Calculations on tetragonal Y2Ni2Sn in P4/mbm with r²SCAN yield a mean Bader basin volume (Y) of 15.4 Å³, a mean Bader basin volume (Ni) of 19.6 Å³ and a mean Bader basin volume (Sn) of 29.0 Å³.
With r²SCAN, we obtain for trigonal AcAlTeO6 in P-31c a mean Bader basin volume (Al) of 3.2 Å³, a mean Bader basin volume (Ac) of 22.4 Å³, a mean Bader basin volume (Te) of 8.4 Å³ and a mean Bader basin volume (O) of 14.6 Å³.
Calculations on tetragonal Ni4Pt15Cu in P4/mmm with r²SCAN yield a mean Bader basin volume (Ni) of 9.8 Å³, a mean Bader basin volume (Pt) of 15.8 Å³ and a mean Bader basin volume (Cu) of 9.9 Å³.
With r²SCAN, we obtain for Sr3CaTi4O12 in C2 a mean Bader basin volume (Sr) of 15.2 Å³, a mean Bader basin volume (Ca) of 12.0 Å³, a mean Bader basin volume (Ti) of 6.7 Å³ and a mean Bader basin volume (O) of 12.6 Å³.
Calculations on tetragonal Ti2MoAl in P4/mmm with r²SCAN yield a mean Bader basin volume (Ti) of 11.3 Å³, a mean Bader basin volume (Mo) of 21.9 Å³ and a mean Bader basin volume (Al) of 19.6 Å³.
With r²SCAN, we obtain for SrCu3S3 in P63/m a mean Bader basin volume (Sr) of 18.3 Å³, a mean Bader basin volume (Cu) of 16.1 Å³ and a mean Bader basin volume (S) of 25.5 Å³.
With r2SCAN+rVV10, we obtain for monoclinic LaYIn2Se4 in P2/m a mean Bader basin volume (La) of 21.9 Å³, a mean Bader basin volume (Y) of 15.6 Å³, a mean Bader basin volume (In) of 29.6 Å³ and a mean Bader basin volume (Se) of 35.1 Å³.
With r2SCAN+U, we obtain for tetragonal CrAm2O4 in I4/mmm a mean Bader basin volume (Cr) of 7.1 Å³, a mean Bader basin volume (Am) of 18.3 Å³ and a mean Bader basin volume (O) of 11.7 Å³.
Calculations on Cs2S2O7 in C2/c with r²SCAN yield a mean Bader basin volume (Cs) of 37.0 Å³, a mean Bader basin volume (S) of 4.0 Å³ and a mean Bader basin volume (O) of 18.4 Å³.
Calculations on BaPb2BrF5 in P4/nmm with r²SCAN yield a mean Bader basin volume (Ba) of 22.8 Å³, a mean Bader basin volume (Pb) of 22.4 Å³, a mean Bader basin volume (Br) of 37.1 Å³ and a mean Bader basin volume (F) of 13.6 Å³.
Calculations on tetragonal Sr2RhCu3As4 in P-4m2 with r²SCAN yield a mean Bader basin volume (Sr) of 17.8 Å³, a mean Bader basin volume (Rh) of 19.8 Å³, a mean Bader basin volume (Cu) of 14.3 Å³ and a mean Bader basin volume (As) of 22.2 Å³.
Calculations on orthorhombic CsMgNpF6 in Imma with r2SCAN+U yield a mean Bader basin volume (Cs) of 35.0 Å³, a mean Bader basin volume (Mg) of 4.5 Å³, a mean Bader basin volume (Np) of 19.1 Å³ and a mean Bader basin volume (F) of 15.6 Å³.
Calculations on trigonal BiAlV2O8 in P-3m1 with r²SCAN yield a mean Bader basin volume (Bi) of 17.4 Å³, a mean Bader basin volume (Al) of 3.2 Å³, a mean Bader basin volume (V) of 7.6 Å³ and a mean Bader basin volume (O) of 15.3 Å³.
With r²SCAN, we obtain for monoclinic K3NdV2O8 in P2_1/m a mean Bader basin volume (K) of 19.1 Å³, a mean Bader basin volume (Nd) of 16.5 Å³, a mean Bader basin volume (V) of 7.3 Å³ and a mean Bader basin volume (O) of 16.6 Å³.
Calculations on K2TcI2Cl4 in C2/m with r2SCAN+rVV10 yield a mean Bader basin volume (K) of 22.1 Å³, a mean Bader basin volume (Tc) of 13.5 Å³, a mean Bader basin volume (I) of 45.1 Å³ and a mean Bader basin volume (Cl) of 31.2 Å³.
Calculations on tetragonal Ca2RhAg in P4/mmm with r²SCAN yield a mean Bader basin volume (Ca) of 13.7 Å³, a mean Bader basin volume (Rh) of 31.5 Å³ and a mean Bader basin volume (Ag) of 28.9 Å³.
Calculations on rhombohedral LaMgPt4Ga2 in R-3m with r²SCAN yield a mean Bader basin volume (La) of 21.3 Å³, a mean Bader basin volume (Mg) of 4.7 Å³, a mean Bader basin volume (Pt) of 23.0 Å³ and a mean Bader basin volume (Ga) of 12.7 Å³.
Calculations on monoclinic Sr2CaAl2Sb4 in C2/m with r2SCAN+rVV10 yield a mean Bader basin volume (Sr) of 21.6 Å³, a mean Bader basin volume (Ca) of 14.6 Å³, a mean Bader basin volume (Al) of 11.1 Å³ and a mean Bader basin volume (Sb) of 47.9 Å³.
With r2SCAN+rVV10, we obtain for monoclinic Tl5AmS4 in C2/m a mean Bader basin volume (Tl) of 31.0 Å³, a mean Bader basin volume (Am) of 20.1 Å³ and a mean Bader basin volume (S) of 27.7 Å³.
With r²SCAN, we obtain for orthorhombic SrTb2O4 in Pnma a mean Bader basin volume (Sr) of 16.4 Å³, a mean Bader basin volume (Tb) of 13.9 Å³ and a mean Bader basin volume (O) of 14.8 Å³.
With r²SCAN, we obtain for orthorhombic Y2NiGaGe5 in Amm2 a mean Bader basin volume (Y) of 15.5 Å³, a mean Bader basin volume (Ni) of 15.0 Å³, a mean Bader basin volume (Ga) of 16.0 Å³ and a mean Bader basin volume (Ge) of 22.2 Å³.
Calculations on BaSb3 in C2/m with r2SCAN+rVV10 yield a mean Bader basin volume (Ba) of 28.9 Å³ and a mean Bader basin volume (Sb) of 36.8 Å³.
Calculations on rhombohedral RbBa2Os3O12 in R-3m with r²SCAN yield a mean Bader basin volume (Rb) of 20.3 Å³, a mean Bader basin volume (Ba) of 25.3 Å³, a mean Bader basin volume (Os) of 9.9 Å³ and a mean Bader basin volume (O) of 13.2 Å³.
With r²SCAN, we obtain for Sc4Ag2In5 in P2/m a mean Bader basin volume (Sc) of 12.9 Å³, a mean Bader basin volume (Ag) of 24.2 Å³ and a mean Bader basin volume (In) of 28.1 Å³.
With r²SCAN, we obtain for fluor-topaz (Al2SiO4F2) a mean Bader basin volume (Al) of 3.1 Å³, a mean Bader basin volume (Si) of 2.8 Å³, a mean Bader basin volume (O) of 13.3 Å³ and a mean Bader basin volume (F) of 11.7 Å³.
Calculations on hexagonal Sr4Mn3Ge3O15 in P6_3/m with r2SCAN+U yield a mean Bader basin volume (Sr) of 17.1 Å³, a mean Bader basin volume (Mn) of 7.5 Å³, a mean Bader basin volume (Ge) of 7.8 Å³ and a mean Bader basin volume (O) of 14.6 Å³.
With r2SCAN+rVV10, we obtain for rhombohedral Ba7LaRh3 in R3m a mean Bader basin volume (Ba) of 44.9 Å³, a mean Bader basin volume (La) of 41.8 Å³ and a mean Bader basin volume (Rh) of 39.3 Å³.
Calculations on triclinic C14H8Mn2N12W in P-1 with r2SCAN+rVV10 yield a mean Bader basin volume (Mn) of 12.3 Å³, a mean Bader basin volume (W) of 10.7 Å³, a mean Bader basin volume (C) of 9.9 Å³, a mean Bader basin volume (N) of 18.8 Å³ and a mean Bader basin volume (H) of 5.5 Å³.
Calculations on K2AuSb in Cmcm with r2SCAN+rVV10 yield a mean Bader basin volume (K) of 23.6 Å³, a mean Bader basin volume (Au) of 36.5 Å³ and a mean Bader basin volume (Sb) of 47.7 Å³.
Calculations on monoclinic Ba6Ag2AuI3 in C2/m with r2SCAN+rVV10 yield a mean Bader basin volume (Ba) of 32.4 Å³, a mean Bader basin volume (Ag) of 47.0 Å³, a mean Bader basin volume (Au) of 47.4 Å³ and a mean Bader basin volume (I) of 54.6 Å³.
With r²SCAN, we obtain for monoclinic Ni2RhSb in C2/m a mean Bader basin volume (Ni) of 11.3 Å³, a mean Bader basin volume (Rh) of 15.4 Å³ and a mean Bader basin volume (Sb) of 16.2 Å³.
Calculations on rhombohedral Cs2Rb2BeAs2 in R-3m with r2SCAN+rVV10 yield a mean Bader basin volume (Cs) of 42.9 Å³, a mean Bader basin volume (Rb) of 32.1 Å³, a mean Bader basin volume (Be) of 4.9 Å³ and a mean Bader basin volume (As) of 56.9 Å³.